{"formula": "YZnGa5", "sg": "P4/mmm", "case": "neutral Y interstitial, 28-atom cell, from the pure elements", "xc": "LDA", "remark": "doubtful: it includes the strain energy of another functional's geometry", "E_f [eV]": -2.88}
{"formula": "Y₃RhPd₂InSn₂", "sg": "Cm", "case": "Pd_{Y}[0] (site 1 of 2), 27-site supercell, all Δμ = 0 relative to the elemental phases", "xc": "GGA-PBEsol", "E_f [eV]": 2.28}
{"formula": "In₈P₅As₂Sb", "sg": "Amm2", "case": "Sb_{In}[0] (site 2 of 4), 32-site supercell, all Δμ = 0 relative to the elemental phases", "xc": "GGA-PBEsol", "remark": "doubtful", "E_f [eV]": 1.43}
{"formula": "CdZn₅Te₆", "sg": "P3m1", "case": "V_{Te}[0] (site 5 of 6), 36-site supercell, all Δμ = 0 relative to the elemental phases", "xc": "r2SCAN+SOC", "remark": "doubtful: it includes the strain energy of another functional's geometry", "E_f [eV]": 3.33}
{"formula": "KGeF3", "sg": "P21/m", "case": "neutral F vacancy (4-fold site), 30-atom cell, from the pure elements", "xc": "GGA-PBEsol", "E_f [eV]": 4.96}
{"formula": "FeCo₄Pt₅", "sg": "Pmmm", "case": "Hᵢ[0], 40-site supercell, all Δμ = 0 relative to the elemental phases", "xc": "SOGGA", "remark": "doubtful: it includes the strain energy of another functional's geometry", "E_f [eV]": -0.06}
{"formula": "Sr₂Pd₄GeAs₃", "sg": "P4̄m2", "case": "V_{Sr}[0], 30-site supercell, all Δμ = 0 relative to the elemental phases", "xc": "GGA-PBEsol", "E_f [eV]": 3.89}
{"formula": "Mg2GeSi2O8", "sg": "C2/m", "case": "neutral Ge-on-Si antisite, 26-atom cell, from the pure elements", "xc": "WC", "remark": "doubtful: it includes the strain energy of another functional's geometry", "E_f [eV]": 3.19}
{"formula": "In₂AlP₂As", "sg": "Cm", "case": "In_{Al}[0], 36-site supercell, all Δμ = 0 relative to the elemental phases", "xc": "MACE-MPA-0 (machine-learned potential)", "E_f [eV]": 0.75}
{"formula": "SrPtO₃", "sg": "Cmcm", "case": "V_{Pt}[0], 30-site supercell, all Δμ = 0 relative to the elemental phases", "xc": "MACE-MPA-0 (machine-learned potential)", "E_f [eV]": 2.90}
{"formula": "YSc₃Al₄N₈", "sg": "Cm", "case": "Oᵢ[0], 48-site supercell, all Δμ = 0 relative to the elemental phases", "xc": "GGA-PBEsol", "remark": "doubtful: the cell isn't fully relaxed", "E_f [eV]": -0.62}
{"formula": "Sc₂Bi₂Sb₂Te₉", "case": "Sb_{Te}[0] (site 8 of 9) in a sheet, 30-site supercell, all Δμ = 0 relative to the elemental phases", "xc": "HSE", "remark": "doubtful: it includes the strain energy of another functional's geometry", "E_f [eV]": 1.13}
{"formula": "Li₂ThTl₂S₄", "sg": "C2/m", "case": "Tlᵢ[0], 36-site supercell, all Δμ = 0 relative to the elemental phases", "xc": "HSE", "remark": "doubtful: it includes the strain energy of another functional's geometry", "E_f [eV]": 1.70}
{"formula": "Ge₃Si", "sg": "P3", "case": "V_{Si}[0] (site 1 of 3), Ge-rich limit, 72-atom supercell", "xc": "r²SCAN", "remark": "doubtful", "E_f [eV]": 2.79}
{"formula": "PdAg₂", "sg": "Pnma", "case": "V_{Ag}[0] (site 2 of 2), Pd-rich limit, 36-atom supercell", "xc": "HSE", "remark": "doubtful: it includes the strain energy of another functional's geometry", "E_f [eV]": 0.80}
{"formula": "MnFe₄Co₂Ni", "sg": "I4/mmm", "case": "V_{Ni}[0], 32-site supercell, all Δμ = 0 relative to the elemental phases", "xc": "GGA-PBEsol", "E_f [eV]": 1.57}
{"formula": "InAl₃N₃P", "sg": "Pm", "case": "V_{P}[0], 32-site supercell, all Δμ = 0 relative to the elemental phases", "xc": "rMS-RPBEl", "remark": "doubtful: it includes the strain energy of another functional's geometry", "E_f [eV]": 2.49}
{"formula": "B33 HfPt", "sg": "Cmcm", "case": "V_{Hf}[0], Hf-rich limit, 24-atom supercell", "xc": "GGA-PBEsol", "E_f [eV]": 3.95}
{"formula": "In₃Al₅PAs₇", "sg": "Pm", "case": "As_{In}[0] (site 2 of 3), 32-site supercell, all Δμ = 0 relative to the elemental phases", "xc": "GGA-PBEsol", "E_f [eV]": 1.57}
{"formula": "Pd₄GaAl₃", "sg": "R3", "case": "Nᵢ[0], 32-site supercell, all Δμ = 0 relative to the elemental phases", "xc": "WC", "remark": "doubtful: it includes the strain energy of another functional's geometry", "E_f [eV]": 1.56}
{"formula": "CrNbCN", "sg": "P4/mmm", "case": "Cr_{Nb}[0], 32-site supercell, all Δμ = 0 relative to the elemental phases", "xc": "r²SCAN", "remark": "doubtful: it includes the strain energy of another functional's geometry", "E_f [eV]": 1.16}
{"formula": "Zr₅S₂Se₈", "sg": "C2/m", "case": "V_{S}[0], 30-site supercell, all Δμ = 0 relative to the elemental phases", "xc": "r2SCAN+D3(BJ)-ATM", "E_f [eV]": 3.97}
{"formula": "GaAl₃Sb₄", "sg": "I4̄2m", "case": "Sb_{Ga}[0], 32-site supercell, all Δμ = 0 relative to the elemental phases", "xc": "r²SCAN", "remark": "doubtful", "E_f [eV]": 1.84}
{"formula": "B₃N₂As", "sg": "P3m1", "case": "V_{As}[0] (site 1 of 2), 48-site supercell, all Δμ = 0 relative to the elemental phases", "xc": "HSE", "remark": "doubtful: it includes the strain energy of another functional's geometry", "E_f [eV]": -0.16}
{"formula": "BaSr₂Hf₃O₉", "sg": "P4/mmm", "case": "V_{Hf}[0] (site 2 of 2), 30-site supercell, all Δμ = 0 relative to the elemental phases", "xc": "OFR2", "remark": "doubtful: it includes the strain energy of another functional's geometry", "E_f [eV]": 17.24}
{"formula": "AuAlS2", "sg": "P42/m", "case": "neutral S vacancy, 32-atom cell, from the pure elements", "xc": "r²SCAN", "E_f [eV]": 2.12}
{"formula": "ScRhNi₄", "sg": "F4̄3m", "case": "V_{Sc}[0], 24-site supercell, all Δμ = 0 relative to the elemental phases", "xc": "HSE", "remark": "doubtful: it includes the strain energy of another functional's geometry", "E_f [eV]": 3.17}
{"formula": "ZnGa₆SnN₈", "sg": "Pm", "case": "Gaᵢ[0], 32-site supercell, all Δμ = 0 relative to the elemental phases", "xc": "PET-OMat-S (machine-learned potential)", "E_f [eV]": 5.23}
{"formula": "Ti₂VC₂", "sg": "C2/m", "case": "v_{C}[0] (next to 5 Ti and 1 V), 30-site supercell, all Δμ = 0 relative to the elemental phases", "xc": "r²SCAN", "E_f [eV]": 2.26}
{"formula": "ZrTiIr₂Co₂Zn₂", "sg": "P4̄m2", "case": "V_{Ir}[0], 32-site supercell, all Δμ = 0 relative to the elemental phases", "xc": "r²SCAN", "E_f [eV]": 2.16}
{"formula": "CdHgZn5Te7", "sg": "R3m", "case": "neutral Zn vacancy (site 1 of 5), 42-atom cell, from the pure elements", "xc": "MACE-MPA-0 (machine-learned potential)", "E_f [eV]": 1.80}
{"formula": "Na2TiF6", "sg": "P-31m", "case": "neutral F vacancy, 27-atom cell, from the pure elements", "xc": "r²SCAN", "E_f [eV]": 5.50}